Simulation summary

At the PW91 level, ordered SrZr0.5Hf0.5O3 (space group No. 123) (remark: doubtful) shows a hole mass (harmonic mean over directions) of 1.270 m_e.

At the r²SCAN+rVV10 level, ordered W0.75Mo0.25O3 (space group No. 75) (-3% biaxial strain in the (001) plane) shows a hole mass (harmonic mean over directions) of 0.936 m_e, an energy relative to the unstrained cell of 17.99 meV/atom and a mean in-plane stress, positive in tension of -7.798 GPa.

According to DFT-PBE, Ca2HfO4 (space group Pbam) has a hole mass (harmonic mean over directions) of 1.513 m_e.

At the AM05 level, CdZrO3 (cadmium zirconate) (space group No. 161) (-0.5% biaxial strain in the (10-10) plane) shows a hole mass (harmonic mean over directions) of 2.259 m_e, an energy relative to the unstrained cell of 0.465 meV/atom and a mean in-plane stress, positive in tension of -1.162 GPa.

According to DFT-PBEsol, YGa2AlN4 (space group No. 6) has a hole mass (harmonic mean over directions) of 2.932 m_e.

According to LAK, SnGe3Se4 (space group Pm) (+2.25% shear strain between [010] and [001]) has a hole mass (harmonic mean over directions) of 0.347 m_e.

At the DFT-PBE level, GeSc2Se2Te2 (space group Imm2) (-3.6% uniaxial strain along [001], other dimensions held) shows a hole mass (harmonic mean over directions) of 0.260 m_e, an energy relative to the unstrained cell of 12.99 meV/atom and a uniaxial stress, positive in tension of -4.743 GPa.

According to DFT-PBEsol, ZnInAlO4 (space group Imma) (-4.5% uniaxial strain along [010], other dimensions held) (remark: doubtful) has a hole mass (harmonic mean over directions) of 1.680 m_e.